DFT results

* HfZr2CrC4 [P-1], C2/m order: PBEsol magnetization M 0.18 μ_B/atom
* Ba2MnSO6 [P4/mmm]: r2SCAN (remark: not the ground state) atomic volume 12.5 Å^3/atom